When Cd2Pb2SSeTe2 [Pm] (1 + 1 superlattice) is calculated with DFT-PBE, the mean Pb–neighbor distance (6 nearest neighbors) is 3.220 angstrom and the mean Cd–neighbor distance (6 nearest neighbors) is 3.271 angstrom.